| compound | space group | system | method | remark | result | lab value |
|---|---|---|---|---|---|---|
| ScAg<sub>2</sub>CoF<sub>7</sub> | Imma, no. 74 | Ca-on-Sc substitution (Ca<sub>Sc</sub>), site fraction 1/4 | HISS | not the ground state | theoretical max. energy gap near E<sub>F</sub> 3.659 eV; total spin moment per cell 13 Bohr magnetons; largest local spin magnetic moment μ<sub>spin</sub> 2.915 Bohr magnetons | - |
| CuInW<sub>2</sub>O<sub>8</sub> | P2, no. 3 | S-on-O substitution (S<sub>O</sub>) (site 3 of 4), site fraction 1/16 | HSE | - | theoretical max. energy gap near E<sub>F</sub> 1.516 eV; theoretical E<sub>gap</sub> (HOMO-LUMO) 1.516 eV | - |
| GeBi<sub>2</sub>Te<sub>4</sub> | R-3m, no. 166 | Au-on-Ge substitution (Au<sub>Ge</sub>), site fraction 1/4 | LDA | - | theoretical max. energy gap near E<sub>F</sub> 0.486 eV; theoretical E<sub>gap</sub> (HOMO-LUMO) 0.000 eV | undoped GeBi2Te4 (R-3m): band gap 0.2 eV (0 K) |
| Li2HfCl6 | - | sheet | LDA | - | theoretical max. energy gap near E<sub>F</sub> 4.100 eV; theoretical E<sub>gap</sub> (HOMO-LUMO) 4.100 eV | - |
| AlSeI | C2/m, no. 12 | Bi-on-Se substitution (Bi<sub>Se</sub>), site fraction 1/12 | DSH | doubtful | theoretical max. energy gap near E<sub>F</sub> 2.044 eV | - |
| CsLi2Sb | Pmmn | - | HSE | - | theoretical max. energy gap near E<sub>F</sub> 1.384 eV; theoretical E<sub>gap</sub> (HOMO-LUMO) 1.384 eV | - |
| Sb<sub>3</sub>O<sub>4</sub>Cl | P2/c, no. 13 | neutral Cl-site vacancy (V<sub>Cl</sub>), 32 atoms/cell | RS-DDH | - | theoretical max. energy gap near E<sub>F</sub> 2.099 eV; theoretical E<sub>gap</sub> (HOMO-LUMO) 1.325 eV; total spin moment per cell 1 Bohr magnetons | - |
| CdMn2Br6 | - | neutral Mn vacancy in a sheet, 36-atom cell | HSEsol | - | theoretical max. energy gap near E<sub>F</sub> 2.996 eV; theoretical E<sub>gap</sub> (HOMO-LUMO) 0.110 eV; total spin moment per cell 33 Bohr magnetons; largest local spin magnetic moment μ<sub>spin</sub> 4.631 Bohr magnetons | - |
| Cd<sub>8</sub>S<sub>7</sub>Se | Pmm2, no. 25 | neutral S-site vacancy (V<sub>S</sub>) (site 2 of 5), 32 atoms/cell | HSE12 | - | theoretical max. energy gap near E<sub>F</sub> 2.230 eV; theoretical E<sub>gap</sub> (HOMO-LUMO) 2.230 eV | - |
| WMo<sub>3</sub>Se<sub>6</sub>Te<sub>2</sub> | P-6m2, no. 187 | P-on-Te substitution (P<sub>Te</sub>), site fraction 1/6 | HSE06+D3(BJ) | doubtful | theoretical max. energy gap near E<sub>F</sub> 0.562 eV; total spin moment per cell 0.500 Bohr magnetons; largest local spin magnetic moment μ<sub>spin</sub> 0.102 Bohr magnetons | - |
| monoclinic KLuW<sub>2</sub>O<sub>8</sub> | - | - | r²SCANh | - | theoretical max. energy gap near E<sub>F</sub> 4.822 eV; theoretical E<sub>gap</sub> (HOMO-LUMO) 4.822 eV | - |
| Be<sub>2</sub>Sn<sub>2</sub>PAs<sub>3</sub> | C2, no. 5 | Pb-on-Sn substitution (Pb<sub>Sn</sub>), with 10% lead | optB86b-vdW | - | theoretical max. energy gap near E<sub>F</sub> 0.630 eV; theoretical E<sub>gap</sub> (HOMO-LUMO) 0.630 eV | - |